First-principles data

At the rev-vdW-DF2 level, Mo(CH$_3$)F$_5$ on the (111) surface of molybdenum shows a d$_{min}$(Mo_ads-Mo_surf) of 2.90 Å, a minimum bond length from adsorbed-species fluorine to surface molybdenum of 2.04 Å, an intramolecular Mo–C bond length of the adsorbed species of 2.16 Å and a maximum Mo–F bond distance in the adsorbate of 2.19 Å.